Computed values

Crystal & Symmetry & Method & Result \\
\hline
Pb5GeSi2 & Cm & r²SCAN & volume per atom 33.2 Å³ per atom \\
V3Al2N & P4132 & PET-OMat-S (machine-learned potential) & Voigt–Reuss–Hill shear modulus 115.6 GPa; modulus of elasticity (Hill average) 287.4 GPa; c$_{11}$ 319.4 GPa; c$_{12}$ 119.6 GPa; c$_{44}$ 127.5 GPa; Poisson's ratio (Voigt–Reuss–Hill average) 0.243 \\